{"compound": "Cu2BeSnSe4", "space_group": "I-4", "method": "HSE", "calculated band gap [eV]": 1.3}
{"compound": "Y4Ti3O12", "space_group": "P1", "method": "r²SCAN", "density [g/cm³]": 4.89, "energy above competing phases [meV/atom]": 42, "cohesive energy [eV/atom]": 7.05}
{"compound": "Dy3BiO4Cl4", "space_group": "P4mm", "method": "r2SCAN+rVV10", "remark": "4f moments left out", "net moment [μB per atom]": 0.0}
{"compound": "Hf3NiN", "space_group": "Cmcm", "method": "r²SCAN", "volume [Å³ per atom]": 15}